Formula; Symmetry; Case; Functional; Remark; Result
Mg8Ni5PdCu2; P2/m, #10; -; MACE-MPA-0 (machine-learned potential); -; volume per atom 14.8 A^3/atom
Sc3Cu2 (101) surface; P4/mmm, #123; 12.6 Å thick film; hybrid DFT (HSE06); -; WF 3.62 eV
CsCl-type cobalt monosilicide; Pm-3m, #221; vanadium substituting for cobalt, substituted fraction x = 1/16; DFT (PBEsol); -; energy of substitution 0.23 eV
NaNbRhIn; F-43m, #216; -; DFT (r2SCAN); doubtful; hole conductivity effective mass (directional harmonic mean) 0.359 m₀
KLiPdCl6 (11-20) surface; P312, #149; 6.3 Å thick film; DFT (PBEsol); -; electron affinity (EA) 5.26 eV
IrCuB (010) surface; Fdd2, #43; 9.9 Å thick film; DFT (r2SCAN); -; surface formation energy 2.02 J/m^2
Pb5Se2Te3; Immm; (100) surface, 6.7 Å film; WC; doubtful: it includes the strain energy of another functional's geometry; surface formation energy 0.53 J/m^2
La2Bi2O4TeSe; Pm, #6; -; PBEsol+D3(BJ); doubtful: it includes the strain energy of another functional's geometry; formation energy per atom -1.99 eV per atom
In5P2As2Sb; Cm; neutral In vacancy (next to 2 As and 2 P), 30-atom cell, from the pure elements; MACE-MPA-0 (machine-learned potential); -; formation energy 2.28 eV
ordered Sn0.5Si0.5C; R3m, #160; -; r²SCAN+D3(BJ); -; DOS within ~0.4 eV of EF 0.073 states/eV per atom
CdZn2O3 (010) surface; Cc, #9; 15.1 Å thick film; hybrid DFT (HSE06); -; ionization potential 6.35 eV
Ca4AlSn3; I4/mcm; (101) surface, 13.3 Å film; DFT-LDA; doubtful: it includes the strain energy of another functional's geometry; surface formation energy 0.88 J/m^2
L12 CrNi3; -; -; optB88-vdW; -; "DOS within ~0.4 eV of EF 1.250 states/eV per atom; degree of spin polarisation around EF 63.87 %; maximum local spin moment 2.136 μ_B"
SrNi4Cu8; I4/mmm, #139; -; DFT (r2SCAN); -; "unit-cell parameter a 8.430 Å; c 4.719 Å"
Cu12InGaSn2; P-6m2; -; DFT-LDA; doubtful: it includes the strain energy of another functional's geometry; formation energy per atom -0.03 eV per atom
HfTiCu; P4/nmm, #129; -; PET-MAD-S 1.6 (machine-learned potential); -; wavenumber of the lowest-lying optical phonon at the Brillouin zone centre (negative if imaginary) 82.99 cm-1
Ta4IrCo; P4/mcc, #124; -; DFT-LDA; -; DOS within ~0.4 eV of EF 0.894 states/eV per atom
hcp Ag; P63/mmc; Nb substituting for Ag, 4.17% Nb; DFT (r2SCAN); doubtful: the differences between the cells may be largely numerical noise or rounding; volume change per atom 0.052 %
Mo4Co3; Cmmm, #65; neutral molybdenum-on-cobalt antisite, supercell size: 28 atoms, chemical potential limit: Co-rich; SevenNet-l3i5 (machine-learned potential); -; formation energy 0.58 eV
Ga3N2P; Imm2; (100) surface, 8.5 Å film; BEEF-vdW; -; ionization potential 5.65 eV
Cd2OS (010) surface; Cm, #8; 3.9 Å thick film; DFT (PBEsol); -; ionization potential 6.07 eV
Pt5Pd4 (001) surface; Immm, #71; 11.7 Å thick film; DFT (PBEsol); -; DOS within ~0.2 eV of EF 1.903 states/eV per atom
V3Mo2Ru; P4/mmm; -; DFT (r2SCAN); -; DOS within ~0.2 eV of EF 0.652 states/eV per atom
YGaSc4Al4N10; C2, #5; -; PET-MAD-S 1.6+D3(BJ) (machine-learned potential); -; "polycrystalline shear modulus in the Voigt-Reuss-Hill approximation 154.8 GPa; Hill-averaged Young's modulus 374.9 GPa; highest zone-center phonon frequency of the computed cell 795.6 cm-1; mixing energy relative to YSc2Al2N5 and GaSc2Al2N5 in the C2/m structure -0.765 meV atom⁻¹; Poisson's ratio νH in the Hill approximation 0.211; longitudinal sound speed in the polycrystalline material 9.375 km/s"
MnSb4Se7; C2/m, #12; neutral copper interstitial, 36-atom host supercell; r²SCAN+rVV10; "not the ground state; doubtful: the moment doesn't fit the electron count, so bands are partly filled on this k-mesh"; "cell spin magnetic moment 14.25 μ_B; maximum local spin moment 4.497 μ_B"
Y2RhPd; P4/mmm, #123; lithium substituting for palladium, substituted fraction x = 1/8; r²SCAN+rVV10; -; DOS within ~0.4 eV of EF 0.544 states/eV per atom
Pd5HgP; P4/mmm, #123; zinc substituting for mercury, substituted fraction x = 1/4; hybrid DFT (HSE06); -; DOS within ~0.4 eV of EF 0.278 states/eV per atom
titanium(IV) oxide-II (110) surface; -; 3.5 Å thick film; PBEsol+DMFT; -; "largest persistent d-electron local moment in the paramagnet 0.025 μ_B; maximum short-time (τ = 0) d-shell moment 1.198 μ_B"
Mg2La3Ag; P4/mmm, #123; -; DFT (PBEsol); -; DOS within ~0.4 eV of EF 1.024 states/eV per atom
Ca2RuIr3Si4; P-4m2, #115; strontium substituting for calcium, substituted fraction x = 1/8; DFT (r2SCAN); -; energy of substitution 0.44 eV
Sc2S2BrI; -; sheet; HISS; -; "computed width of the largest electronic gap close to EF 3.298 eV; computed E_LUMO − E_HOMO 3.298 eV"
NbW; P4/nmm, #129; -; DFT (PBEsol); -; volume per atom 16.4 A^3/atom